DFT (PBEsol) predicts that BaYCu2Ge2 (space group P-3m1) has a heat of formation of -0.58 eV per atom. PET-OMat-S (machine-learned potential) predicts that W5Mo (space group Cmmm) has a heat of formation of -0.01 eV per atom. DFT (PBEsol) predicts that CsKScBiSe4 (space group P2/m) has a heat of formation of -1.19 eV per atom. r2SCAN+rVV10 predicts that Ca2Au2CoNiP4 (space group C222) (remark: doubtful: it includes the strain energy of another functional's geometry) has a heat of formation of -0.56 eV per atom. HSE06+D3(BJ) predicts that BiSc3S2Te4 (space group R3m) has a heat of formation of -1.28 eV per atom. r2SCAN meta-GGA gives LaPdIn2Si (space group Imm2) a heat of formation of -0.63 eV per atom. DFT (PBEsol) predicts that Mn2As7P (space group P1) has a heat of formation of -0.15 eV per atom. SevenNet-0 (machine-learned potential) gives NiPtBi2 (space group P-3m1) a heat of formation of -0.17 eV per atom.